Simulation summary

| formula | symmetry | case | method | remark | ΔEf [eV/atom] |
|---|---|---|---|---|---|
| Sr2AgPdAu8 | P-6m2 | - | BEEF-vdW | doubtful: it includes the strain energy of another functional's geometry | -0.42 |
| LaRh2 | P63/mmc | - | MS-B86bl | doubtful: it includes the strain energy of another functional's geometry | -0.63 |
| Y3ZnGa3Ge2 | P-62m | - | DFT (PBEsol) | - | -0.69 |
| PbCdSn2Te4 | C2/m | - | DFT (r2SCAN) | - | -0.35 |
| Ti4MoN4 | I4/m | - | DFT (r2SCAN) | - | -1.64 |
| Ga3AlAs2Sb2 | Cm | - | DFT-LDA | doubtful: it includes the strain energy of another functional's geometry | -0.21 |
| Co2ZnAl3 | P4/mmm | - | N12 | doubtful: it includes the strain energy of another functional's geometry | -0.43 |
| Ta2NbMo2S10 | Cm | nanosheet, layer number N = 1 | BEEF-vdW | doubtful: it includes the strain energy of another functional's geometry | -0.96 |